Calculated properties

Compound  System  Functional  Remark  Result
NiSi$_{2}$/Zn$_{0.67}$Mg$_{0.33}$O/NiSi$_{2}$ stack in short circuit ((0001)-oriented wurtzite film, Si-terminated (111) electrodes)  8 cation planes thick, ordered alloy with zigzag chains of the rarer cation, fluorite-type NiSi2 strained to fit the film, abrupt single-domain model, planes counted from the interface that the polarization points away from  r²SCAN+rVV10  not checked against measurements  cation ⟨q$_{Bader}$⟩ in cation layer 7 1.40 e; cation ⟨q$_{Bader}$⟩ in cation layer 8 1.23 e
ferroelectric t-BaTiO$_{3}$(001) (P4mm) between (001)-oriented platinum plates with no voltage across them  17 cation layers with BaO termination, fcc Pt coherently strained to the film in-plane, ideal abrupt interfaces, single domain, full Sr substitution of the outermost cation plane at the top interface, polarization pointing to the top interface, plane 1 at the bottom interface  r²SCAN+rVV10  not checked against measurements  cation ⟨q$_{Bader}$⟩ in cation layer 7 1.56 e; cation ⟨q$_{Bader}$⟩ in cation layer 8 2.29 e; cation ⟨q$_{Bader}$⟩ in cation layer 9 1.56 e; cation ⟨q$_{Bader}$⟩ in cation layer 10 2.29 e; cation ⟨q$_{Bader}$⟩ in cation layer 11 1.56 e; cation ⟨q$_{Bader}$⟩ in cation layer 12 2.29 e